First-principles data

r²SCAN run on cubic Dy2O3, Dy-site Zr, on the 8a site with 6 O neighbours at a mean 2.28 Å finished: Bader charge of the Zr atom (defect charge +1) = 2.66 e
r2SCAN+rVV10 run on 2H-MoSe2, Mo-site Zr finished: Bader charge of the Zr atom (defect charge -1) = 1.75 e, Bader charge of the Zr atom (defect charge -2) = 1.73 e
r2SCAN+rVV10 run on (-111) surface of β-ZrF4, top Zr atom (originally bonded to 6 F) carrying 1 OCH3 (the surface has 1 F fewer), 1.80 nm² cell finished: Bader charge of the Zr atom = 2.82 e, total Bader charge of the ligands = -0.50 e, outward displacement of the Zr atom = 0.00 Å, length of the Zr atom's shortest bond to the surface = 2.03 Å, number of the Zr atom's remaining bonds to the surface = 5
r2SCAN+rVV10 run on bare monoclinic ZrO2(-111), top Zr atom (originally bonded to 6 O) carrying 3 OCH3 (the surface has 3 H on its O atoms), 1.33 nm² cell (remark: a state may be metastable) finished: Bader charge of the Zr atom = 2.69 e, total Bader charge of the ligands = -2.06 e, outward displacement of the Zr atom = 0.14 Å, length of the Zr atom's shortest bond to the surface = 2.08 Å, number of the Zr atom's remaining bonds to the surface = 4
r2SCAN+rVV10 run on (100) surface of β-ZrF4, top Zr atom (originally bonded to 6 F) carrying 2 CH3 (the surface has 2 F fewer), 1.54 nm² cell finished: Bader charge of the Zr atom = 2.59 e, total Bader charge of the ligands = -0.97 e, outward displacement of the Zr atom = 0.15 Å, length of the Zr atom's shortest bond to the surface = 2.15 Å, number of the Zr atom's remaining bonds to the surface = 5
HSE run on substitutional Zr on the Mo site in freestanding 2H-MoS2 monolayer (remark: such sites, shapes and spins missed their lab check) finished: Bader charge of the Zr atom (charge -1) = 1.91 e, net spin moment (charge -2) = 0.0 μB, distance from the Zr atom to its nearest neighbour, S (charge -2) = 2.50 Å, Bader charge of the Zr atom (charge -2) = 1.89 e
r²SCAN run on zinc-blende BAs, B-site Zr finished: Bader charge of the Zr atom (defect charge +1) = 1.57 e